First-principles data

PBE run on Os2AlSi (Fm-3m) finished: theoretical band gap = 0.00 eV
HSE06 run on CdGaPS (Pmn21) finished: theoretical band gap = 2.14 eV
r2SCAN run on CsFeO2 (I-42d, tetragonal) finished: theoretical band gap = 2.86 eV
GW (G0W0@r²SCAN) run on Cs2SiH2Cl4 (I4/mmm, tetragonal), start: r²SCAN finished: theoretical band gap = 7.47 eV
vdW-DF3-opt2 run on zirconium tritelluride (Cmcm, orthorhombic) finished: theoretical band gap = 0.00 eV; vs lab value: ZrTe3 (monoclinic, P21/m): band gap 0 eV (a metal, no gap)
HSE06 run on KMgP (P4/nmm, tetragonal) finished: theoretical band gap = 2.60 eV
r2SCAN run on Th2GeWN6 (R3, rhombohedral) finished: theoretical band gap = 1.81 eV
HSE06 run on Li2MoO4 (I-42m) finished: theoretical band gap = 6.02 eV
HSE06 run on chromium germanium telluride (R-3, rhombohedral) finished: theoretical band gap = 0.83 eV; vs lab value: band gap 0.6 eV (indirect, approximate)
HSE06 run on CsCuThSe3 (Cmcm) finished: theoretical band gap = 2.54 eV
HSE06 run on Li2Hf(CN2)3 (R-3c, rhombohedral) finished: theoretical band gap = 3.86 eV
HSE06 run on LaCuTeSe (P21/m, monoclinic) finished: theoretical band gap = 1.28 eV
r²SCAN+D4 run on PtTiS4 (P-3m1, trigonal) finished: theoretical band gap = 0.37 eV
HSE06 run on trifluoramine oxide (P63mc, hexagonal) finished: theoretical band gap = 7.66 eV
HSE06 run on GeTe (Cmc21) finished: theoretical band gap = 0.86 eV; vs lab value: GeTe (R3m): optical gap 0.5 eV
r2SCAN run on RbKCu2H4 (P2/c) finished: theoretical band gap = 1.69 eV
DD-r²SCANH with spin-orbit coupling run on K2ScReO6 (Fm-3m) finished: theoretical band gap = 3.14 eV
HSE06 run on germanium dichloride (Pnma, orthorhombic) finished: theoretical band gap = 3.89 eV
r²SCAN+rVV10 run on tin arsenide (I4mm, tetragonal) finished: theoretical band gap = 0.00 eV
r2SCAN run on TbTa4C5 (R-3m) (remark: 4f levels left out) finished: theoretical band gap = 0.00 eV
r2SCAN run on LiHoCu2Cl6 (Pmn21, orthorhombic), spin-paired calculation (remark: 4f levels left out) finished: theoretical band gap = 3.12 eV
r²SCAN+rVV10 run on ThSnTe (P4/nmm) finished: theoretical band gap = 0.00 eV
HSE06 run on PbPtF8 (P-1, triclinic) finished: theoretical band gap = 3.30 eV
r2SCAN run on LiN (R-3m, rhombohedral) finished: theoretical band gap = 0.74 eV